Computed values

crystal & case & method & remark & common logarithm of the fraction of sites occupied by the intact molecule at equilibrium at 250 °C, disregarding reactions \\
\hline
amorphous SiO2 film surface with an areal OH density of 4.1/nm² & dimethylbis(methylcyclopentadienyl)hafnium adsorbed on a full inhibitor layer of acetic acid (bound by AcOH + OH* → C2H3O2* + H2O; 3.4 per nm²), less one molecule per cell,, 1.45 nm² supercell, gas pressure 10 Pa & transition-state theory on ωB97M-V//r2SCAN+rVV10 & not checked against measurements; one patch of a glass that a learned potential made; the slab has a lower form; with estimated vibrations & -6.7 \\